At the r2SCAN+rVV10 shifted to the HSE06 gap level, Li2HgSI2 (space group Cmc21) shows a refractive index n (λ → ∞) of 2.04, a high-frequency dielectric constant ε$_∞$ of 4.16, an index of refraction n for 589 nm light of 2.12, an optical birefringence (λ → ∞) of 0.196, a Δn(589 nm) of 0.228 and an Abbe number V$_d$ of 19. At the r2SCAN shifted to the HSE06 gap level, tetragonal LaBiO$_4$ (space group I4$_1$/a) shows a refractive index n (λ → ∞) of 2.17, a high-frequency dielectric constant ε$_∞$ of 4.71, an index of refraction n for 589 nm light of 2.30, an optical birefringence (λ → ∞) of 0.051, a Δn(589 nm) of 0.046 and a direct absorption onset at α = 1 μm⁻¹ of 2.78 eV. At the r2SCAN+rVV10 shifted to the HSE06 gap level, monoclinic Ba$_2$InSbO (space group P2$_1$/m) shows a refractive index n (λ → ∞) of 3.17, a high-frequency dielectric constant ε$_∞$ of 10.1, an index of refraction n for 589 nm light of 3.38, an optical birefringence (λ → ∞) of 0.622, a Δn(589 nm) of 0.960 and a direct absorption onset at α = 1 μm⁻¹ of 0.68 eV. According to r2SCAN shifted to the HSE06 gap, triclinic Ra$_2$Rh$_3$O$_8$ (space group P$\bar{1}$) has a refractive index n (λ → ∞) of 2.84, a high-frequency dielectric constant ε$_∞$ of 8.08, an index of refraction n for 589 nm light of 2.49, an optical birefringence (λ → ∞) of 0.728, a Δn(589 nm) of 1.499 and a direct absorption onset at α = 1 μm⁻¹ of 1.62 eV. At the r2SCAN+U+rVV10 shifted to the HSE06 gap level, monoclinic K$_2$Cu$_2$MnCl$_6$ (space group C2/m) shows a refractive index n (λ → ∞) of 1.78, a high-frequency dielectric constant ε$_∞$ of 3.16, an index of refraction n for 589 nm light of 1.82, an optical birefringence (λ → ∞) of 0.046, a Δn(589 nm) of 0.047 and an Abbe number V$_d$ of 26. At the r2SCAN shifted to the HSE06 gap + SOC level, monoclinic Pb$_2$ScSbO$_6$ (space group C2/c) shows a refractive index n (λ → ∞) of 2.33, a high-frequency dielectric constant ε$_∞$ of 5.41, an index of refraction n for 589 nm light of 2.42, an optical birefringence (λ → ∞) of 0.011, a Δn(589 nm) of 0.013 and an Abbe number V$_d$ of 19. According to r2SCAN+rVV10 shifted to the HSE06 gap, orthorhombic La$_2$ZnS$_4$ (space group Pnma) has a refractive index n (λ → ∞) of 2.30, a high-frequency dielectric constant ε$_∞$ of 5.28, an index of refraction n for 589 nm light of 2.42, an optical birefringence (λ → ∞) of 0.046, a Δn(589 nm) of 0.056 and an Abbe number V$_d$ of 15. According to r2SCAN shifted to the HSE06 gap, Co3IrSb12 (space group R-3) has a refractive index n (λ → ∞) of 4.68, a high-frequency dielectric constant ε$_∞$ of 21.9, an index of refraction n for 589 nm light of 5.77, an optical birefringence (λ → ∞) of 0.077, a Δn(589 nm) of 0.146 and a direct absorption onset at α = 1 μm⁻¹ of 0.80 eV.